First-principles data

1. BaAu<sub>2</sub>ZnGa in I-4m2, No. 119: DFT (PBEsol) C<sub>33</sub> 79.53 GPa, C<sub>44</sub> 24.32 GPa, Drude plasma energy ħω_p averaged over directions 4.685 eV, in-plane Drude plasma frequency 5.211 eV, intraband plasma frequency ω<sub>p</sub> (E ∥ c) 3.396 eV, ρ × λ (directional average) 15.46 10⁻¹⁶ Ω m²
2. KGeO6I in P312: PBEsol0 C<sub>33</sub> 56.54 GPa, C<sub>44</sub> 16.77 GPa, ν<sub>VRH</sub> 0.280, longitudinal wave speed c<sub>L</sub> in a polycrystal 5.116 km/s, shear sound speed (polycrystalline) 2.830 km/s, Debye temperature derived from elastic moduli 386.3 K
3. NaTlAg<sub>2</sub>Te<sub>2</sub> in P-3m1, No. 164: DFT (PBEsol) C<sub>33</sub> 22.69 GPa, C<sub>44</sub> 12.89 GPa, ν<sub>VRH</sub> 0.307, longitudinal wave speed c<sub>L</sub> in a polycrystal 2.696 km/s, shear sound speed (polycrystalline) 1.423 km/s, Debye temperature derived from elastic moduli 157.9 K
4. Sc<sub>3</sub>Ga<sub>4</sub>Si<sub>2</sub> in P-62m, No. 189: DFT (PBEsol) C<sub>33</sub> 148.8 GPa, C<sub>44</sub> 59.74 GPa, ν<sub>VRH</sub> 0.260, longitudinal wave speed c<sub>L</sub> in a polycrystal 5.684 km/s, shear sound speed (polycrystalline) 3.238 km/s, Debye temperature derived from elastic moduli 417.4 K
5. HfPdNi<sub>2</sub>Ge<sub>2</sub> in P4mm, No. 99: DFT (PBEsol) C<sub>33</sub> 244.5 GPa, C<sub>44</sub> 20.41 GPa, Drude plasma energy ħω_p averaged over directions 3.332 eV, in-plane Drude plasma frequency 3.591 eV, ρ × λ (directional average) 11.47 10⁻¹⁶ Ω m², ρλ perpendicular to the c-axis 10.10 10⁻¹⁶ Ω m²
6. ZrPt<sub>2</sub>S<sub>2</sub>Se<sub>4</sub> in P3m1, No. 156: rVV10 C<sub>33</sub> 36.47 GPa, C<sub>44</sub> 17.18 GPa, ν<sub>VRH</sub> 0.248
7. V<sub>4</sub>ZnC<sub>2</sub>S in P-6m2, No. 187: DFT (PBEsol) C<sub>33</sub> 290.3 GPa, C<sub>44</sub> 132.6 GPa, ν<sub>VRH</sub> 0.229, longitudinal wave speed c<sub>L</sub> in a polycrystal 7.693 km/s, shear sound speed (polycrystalline) 4.563 km/s, Debye temperature derived from elastic moduli 671.2 K
8. BeZnSi<sub>2</sub>Sb<sub>4</sub> in I-4, No. 82: DFT (r2SCAN) C<sub>33</sub> 98.44 GPa, C<sub>44</sub> 49.32 GPa, highest Gamma-point phonon wavenumber of the calculated cell 469.1 cm^-1, ν<sub>VRH</sub> 0.228, longitudinal wave speed c<sub>L</sub> in a polycrystal 4.775 km/s, shear sound speed (polycrystalline) 2.834 km/s
9. NaAlI<sub>4</sub> in I-4, No. 82: DFT (PBEsol) C<sub>33</sub> 5.83 GPa, C<sub>44</sub> 1.04 GPa, ν<sub>VRH</sub> 0.416, longitudinal wave speed c<sub>L</sub> in a polycrystal 1.282 km/s, shear sound speed (polycrystalline) 0.487 km/s, Debye temperature derived from elastic moduli 46.11 K
10. SrMgAu<sub>2</sub>In<sub>2</sub> in P-3m1, No. 164: DFT (PBEsol) C<sub>33</sub> 63.78 GPa, C<sub>44</sub> 18.82 GPa, ν<sub>VRH</sub> 0.338, longitudinal wave speed c<sub>L</sub> in a polycrystal 3.183 km/s, shear sound speed (polycrystalline) 1.573 km/s, Debye temperature derived from elastic moduli 183.3 K
11. HfCuIn in P6<sub>3</sub>mc, No. 186: DFT (PBEsol) C<sub>33</sub> 160.4 GPa, C<sub>44</sub> 82.04 GPa, ν<sub>VRH</sub> 0.263, longitudinal wave speed c<sub>L</sub> in a polycrystal 4.346 km/s, shear sound speed (polycrystalline) 2.465 km/s, Debye temperature derived from elastic moduli 310.7 K
12. YTlSSe in P-6m2, No. 187: LC-ωPBE C<sub>33</sub> 87.27 GPa, C<sub>44</sub> 24.08 GPa, ν<sub>VRH</sub> 0.265, longitudinal wave speed c<sub>L</sub> in a polycrystal 3.690 km/s, shear sound speed (polycrystalline) 2.087 km/s, Debye temperature derived from elastic moduli 229.3 K